Simulation summary

formula & case & method & strain energy E_s [meV atom⁻¹] & average in-plane stress (tensile positive) [GPa] \\
\hline
tetragonal dimolybdenum boride & +0.5% isotropic strain within the (001) plane & PET-OMat-S (machine-learned potential) & 0.738 & 1.917 \\